Calculated properties

Task: estimate the r2SCAN+rVV10 result for Fe replacing Cd in Mg3CdTe4 in P-43m, #215 (atomically ordered alloy).
Answer: Bader charge of the Fe atom in charge state +1 0.90 e, Bader charge of the Fe atom in charge state 0 0.81 e and Bader charge of the Fe atom in charge state -1 0.48 e

Task: estimate the r2SCAN+rVV10 result for a top Fe atom (originally bonded to 5 F) carrying 2 hfac (the surface has 2 F fewer) on FeF3(01-12) at its fivefold site (1.33 nm^2 surface supercell) (remark: a state may be metastable; crowded by its periodic images).
Answer: QTAIM charge of the Fe atom 2.05 e, sum of the Bader charges of the ligands -1.13 e, distance the Fe atom is displaced outwards 1.22 Å, shortest iron–surface bond length 1.91 Å and number of surface atoms still bonded to the Fe atom 4

Task: estimate the r2SCAN+rVV10 result for a top Fe atom (originally bonded to 5 Cl) carrying 1 I (the surface has 1 Cl fewer) on FeCl2(10-14) (1.50 nm^2 surface supercell).
Answer: QTAIM charge of the Fe atom 1.24 e, distance the Fe atom is displaced outwards 0.07 Å, shortest iron–surface bond length 2.32 Å and number of surface atoms still bonded to the Fe atom 4